Computed values

crystal, space group, system, functional, result
rhombohedral AlV₃O₆, "R3, no. 146", "+2.4% [0001] uniaxial strain, lateral dimensions fixed", GGA-PBE, magnetic moment 0.60 μB/atom
rhombohedral MgCoTi₂O₆, "R3, no. 146", -, PET-OMat-S (machine-learned potential), bulk modulus 164 GPa
trigonal TiSn₃Se₈, "P-3m1, no. 164", -, MACE-MPA-0+D3(BJ) (machine-learned potential), elastic constant C44 7.75 GPa; Poisson's ratio (Hill average) 0.216
tetragonal IrNiCu₄Ga₄, "P4mm, no. 99", -, GGA-PBEsol, volume 12.8 Å³/atom